Simulation summary

According to PET-MAD-S 1.6 (machine-learned potential), Ca₃PbCu₄As₄F₄ (No. 107) has a shear modulus (Hill average) of 23.17 GPa, a Young's modulus (Hill average) of 61.58 GPa, a highest zone-centre vibration of the computed cell of 384.9 cm⁻¹, a Poisson's ratio (Hill average) of 0.329, a longitudinal speed of sound in a polycrystal of 3.948 km/s and a transverse speed of sound in a polycrystal of 1.994 km/s. According to DFT-PBEsol, the (010) surface of YIrGe (No. 62) (film 6.4 angstroms in thickness) has a density of states within about 0.2 eV of the Fermi level of 0.606 states/eV per atom. At the DFT-r2SCAN level, the (112̄0) surface of YMnC₂ (No. 194) (film 8.4 angstroms in thickness) shows a density of states within about 0.2 eV of the Fermi level of 0.339 states/eV per atom, a spin polarisation near the Fermi level of -16.17 % and a largest spin moment on one atom of 2.829 μB. At the DFT-HSE06 level, a thin film exposing the (101̄0) face of WTi₂O₆ (~13 Å thick, indexed on the ordered crystal's axes, outermost Ti replaced by V) shows a density of states within about 0.2 eV of the Fermi level of 0.118 states/eV per atom, a spin polarisation near the Fermi level of 99.80 % and a largest spin moment on one atom of 1.750 μB. At the DFT-HSE06 level, a neutral vacant Au site (Va_Au) in AuAg₂In (No. 164) (supercell of 36 atoms) (remark: doubtful) shows a density of states within about 0.4 eV of the Fermi level of 0.240 states/eV per atom. According to PBEsol+DMFT, the (110) surface of Sc₅Co₄Ga (No. 123) (film 4.4 angstroms in thickness) has a largest lasting moment of a d shell in the paramagnet of 0.438 μB, a largest instantaneous moment of a d shell of 1.463 μB and a mass enhancement of the quasiparticles of 1.405. According to DFT-HSE06, the (110) surface of Co2PdAl3 (P4/mmm) (4.0 Å film) (remark: doubtful) has a work function of 4.60 eV. According to DFT-PBEsol, a neutral vacant Ba site (Va_Ba) in BaAgI₃ (No. 12) (supercell of 30 atoms) (remark: doubtful) has a net spin moment of the cell of 0.204 μB and a largest spin moment on one atom of 0.084 μB. According to DFT-r2SCAN, neutral Al on the P site (Al_P) in Ga₃Al₃N₄P₂ (No. 115) (supercell of 48 atoms) has a mean outward shift of the defect site's first shell of neighbours of 0.128 Å and a largest shift of a host atom of 0.227 Å. According to DFT-HSE06, SrMnNiGe₂ (No. 119) has a theoretical band gap of 0.00 eV. At the DFT-HSE06 level, a (100) film of TiAu (about 14 Å thick) shows a net moment of 0.70 μB/atom. According to HISS, the neutral Sn self-interstitial (Snᵢ) in Hf₂TaSn₂Se₁₀ (No. 12) (supercell of 45 atoms) (remark: doubtful: the cells may differ in a second way, such as a distortion that only some of them made, so their differences needn't come from the stated change) has a density of states within about 0.4 eV of the Fermi level of 0.149 states/eV per atom. According to revTPSS, neutral Ge on the Nb site (Ge_Nb) in Nb₂Mn₃Ge (No. 166) (supercell size: 24 atoms, reference: pure elements) (remark: doubtful: it includes the strain energy of another functional's geometry) has a defect formation energy of 0.92 eV. At the DFT-r2SCAN level, La₂PdN₂ (No. 139) shows a shear modulus (Hill average) of 52.68 GPa, a Young's modulus (Hill average) of 137.5 GPa, a Poisson's ratio (Hill average) of 0.305, a longitudinal speed of sound in a polycrystal of 4.950 km/s, a transverse speed of sound in a polycrystal of 2.623 km/s and an elastic Debye temperature of 333.8 K. According to DFT-PBEsol, P-site Sb (Sb_P) (site 3 of 3) in La₂Ni₄GeP₃ (No. 35) (on 1 of 9 sublattice sites) has a substitution energy of 0.99 eV. At the r2SCAN+rVV10 level, Cu₇Zn₂Ga₂ (No. 44) shows an energy of formation of -0.04 eV/atom. According to MS-PBEl, the (001) surface of LaPtAl (Pnma) (15.6 Å film) has a work function of 2.60 eV. At the DFT-PBEsol level, a neutral Cl vacancy (site 3 of 3) in a sheet of Nb3TeCl7 (33-atom cell) shows a net spin moment of the cell of 1 μB and a largest spin moment on one atom of 0.196 μB. At the PET-OMat-S (machine-learned potential) level, a neutral vacant Mg site (Va_Mg) in Mg₂PtPd (No. 65) (supercell size: 32 atoms, reference: pure elements) shows a defect formation energy of 2.30 eV. According to PET-OMat-S (machine-learned potential), a neutral Ag vacancy (site 1 of 3) in Ba4Ag3Ga (Pmm2) (32-atom cell, from the pure elements) has a defect formation energy of 0.75 eV. According to DFT-HSE06, the (110) surface of AgAlO₂ (No. 122) (film 5.2 angstroms in thickness) has a surface energy of 1.32 J/m2. At the DFT-PBEsol level, the (112̄0) surface of Hf₂InC (No. 160) (film 4.9 angstroms in thickness) shows a work function of 3.72 eV. At the DFT-PBEsol level, the (100) surface of Sc₂InN₃ (No. 129) (film 9.6 angstroms in thickness) shows a surface energy of 2.39 J/m2. According to r2SCAN+D3(BJ)-ATM, a neutral vacant Se site (Va_Se) (site 1 of 5) in Hf₄TiSe₁₀ (No. 164) (supercell size: 45 atoms, reference: pure elements) (remark: doubtful: it includes the strain energy of another functional's geometry) has a defect formation energy of 4.07 eV. According to r2SCAN+SOC, Os-site Re (Re_Os) in Li₄OsH₆ (No. 167) (on 1 of 4 sublattice sites) (remark: doubtful) has a net spin moment of the cell of 0.482 μB, a largest spin moment on one atom of 0.420 μB and a largest orbital moment on one atom, in size of 0.539 μB. According to PET-MAD-S 1.6 (machine-learned potential), Ca₂Ag₂AlGa₅ (No. 38) has a bulk modulus of 60 GPa. At the DFT-PBEsol level, SrYGa₄ (No. 119) shows an elastic constant C33 of 148.8 GPa, an elastic constant C44 of 45.47 GPa, a Poisson's ratio (Hill average) of 0.244, a longitudinal speed of sound in a polycrystal of 4.546 km/s, a transverse speed of sound in a polycrystal of 2.646 km/s and an elastic Debye temperature of 311.2 K. According to DFT-HSE06, the (100) surface of Hf₄Se (No. 122) (film 12.4 angstroms in thickness) has a theoretical band gap of 0.00 eV. According to r2SCAN-L, PdAuBi4 (P21/c) has a density of states within about 0.4 eV of the Fermi level of 0.482 states/eV per atom. According to TM, TiWMoCo₅ (No. 38) has a net moment of 0.15 μB/atom. According to SevenNet-l3i5 (machine-learned potential), Zr₄Ti₂Ge₃ (No. 38) has a bulk modulus of 115 GPa. At the DFT-r2SCAN level, MnNiSe₂ (No. 164) shows a volume of 18.6 Å³/atom.